{"formula": "amorphous SiO2 with 4.1 OH per 100 Å² of surface", "case": "reaction PhPO3H2 → C6H6O3P* + H* (by O-H scission, opening one of the surface's Si-O bonds; PhPO3H2 = phenylphosphonic acid), cell footprint 1.45 nm²", "xc": "r²SCAN+rVV10", "remark": "one patch of a glass that a learned potential made; the slab has a lower form", "QTAIM charge of the reacting Si atom at the transition state [e]": 3.37, "QTAIM charge of the reacting H atom at the transition state [e]": 0.65}